DFT results

| Compound | Space group | Method | Remark | Net magnetic moment [μB per atom] |
|---|---|---|---|---|
| RbBiF$_{4}$ | I4$_{1}$md | r2SCAN meta-GGA | - | 0.00 |
| Rh$_{3}$Sn | Pm$\bar{3}$m | GGA-PBE | - | 0.00 |
| YOI | R-3m | HSE06+D3 | - | 0.00 |
| Fe$_{2}$IrTcO$_{8}$ | Imm2 | r2SCAN meta-GGA | - | 0.00 |
| ThHfN3 | Pbam | r2SCAN meta-GGA | - | 0.00 |
| TaVCo$_{2}$As$_{2}$ | Pmn2$_{1}$ | r2SCAN meta-GGA | - | 0.00 |
| Si$_{2}$CN | Pnnm | r2SCAN meta-GGA | - | 0.00 |
| TlBa$_{2}$GdTe$_{4}$ | Fmm2 | r2SCAN+rVV10 | - | 0.00 |
| NaFe$_{5}$O$_{8}$ | P4$_{3}$32 | r2SCAN+U | the magnetic order is undecided | 0.36 |
| LiAuS | Cmcm | HSE06+D3 | - | 0.00 |
| CdMn$_{3}$O$_{4}$ | I$\bar{4}$2m | r2SCAN+U | - | 0.00 |
| Cs5SbI2 | P4/mmm | optB86b-vdW | - | 0.00 |
| RaTiO$_{3}$ | P4mm | r2SCANh | - | 0.00 |
| La$_{2}$Cu$_{9}$Zn$_{8}$ | R$\bar{3}$m | r2SCAN meta-GGA | - | 0.00 |
| Li2Fe5S8 | P2 | r2SCAN meta-GGA | - | 0.27 |
| AgTaSe$_{3}$ | Pnma | r2SCAN+rVV10 | - | 0.00 |
| NaRh$_{4}$As$_{3}$ | P4/mmm | r2SCAN meta-GGA | - | 0.00 |
| LiScZn2Ge2 | P-3m1 | r2SCAN meta-GGA | - | 0.00 |
| GeSiH$_{2}$Cl$_{6}$ | Pmn2$_{1}$ | PBE0 | - | 0.00 |
| Ag2ZnSiO4 | Pc | GGA-PBE | - | 0.00 |
| CrPd7Si | P4/nmm | r2SCAN meta-GGA | - | 0.00 |
| ScTiRh2 | I4/mmm | r2SCAN meta-GGA | - | 0.00 |
| Na$_{2}$CoTeO$_{6}$ | R3 | r2SCAN+U | - | 0.00 |
| CaRu2GeAs | I4mm | r2SCAN+rVV10 | - | 0.00 |